1. diamond (C), substitutional nickel dopant (Ni_C), charge -1, spin 3/2, about Td symmetry, nucleus: Ni with 4 C at 1.77 Å, part of the defect and with the most spin: DD-PBE0 on HSE06 geometries (remark: transition-metal guests' couplings missed their lab check; much of the isotropic part may be the PAW potential's error; the orbital term is left out, and may be large) isotropic ⁶¹Ni hyperfine coupling a 29.6 MHz